Simulation summary

At the HSE06 level, Hf2PdCu [P4/mmm] (remark: doubtful: it includes the strain energy of another functional's geometry) shows an E_f of -0.4 eV atom⁻¹.
According to HSE06, Li₂TiF₆ [P3̄1m] has an E_f of -3.4 eV atom⁻¹.
According to r2SCAN, SrPt₂GaAl [I4̄m2] has an E_f of -1.0 eV atom⁻¹.
According to PET-MAD-S 1.6 (machine-learned potential), Sc₂ZnAl [P4/mmm] has an E_f of -0.5 eV atom⁻¹.
According to LDA, KAs₂ [C2/m] (remark: doubtful: it includes the strain energy of another functional's geometry) has an E_f of -0.3 eV atom⁻¹. Experimentally, KAs2 (phase not stated) has a formation enthalpy of -127.2 kJ/mol (298 K).
According to PET-OMat-S+D3(BJ) (machine-learned potential), InGaSe₂ [P3m1] has an E_f of -0.5 eV atom⁻¹.
According to mBEEF, La₂PtAuGe₄ [P1̄] (remark: doubtful: it includes the strain energy of another functional's geometry) has an E_f of -0.9 eV atom⁻¹.
At the PBEsol level, Ti₂GaN [P6₃/mmc] shows an E_f of -1.3 eV atom⁻¹.